Calculated properties

- interstitial H near the interface of nitrided SiO2 on 4H-SiC(11-20), 2.3 Å into the amorphous SiO2 from interface 1, bonded to 1 N at charge +1, bonded to 1 Si at charge -1: HISS (remark: one site in one model; a metastable level in HSE06; its depth differs with its charge; the same calculation in HSE06 missed its lab check) thermodynamic transition level ε(0/-1) relative to the 4H-SiC valence band maximum 2.01 eV